Si on the Hf site neighboring a B-for-Si substitution in hafnon (hafnium silicate) (charge -1, Cs symmetry, local vibrational mode: the 2nd highest of 3, mainly a stretch of O-B, in a phonon gap) was studied in r²SCAN, where its tilt of the defect B atom's oscillation direction away from the c-axis equals 12 deg.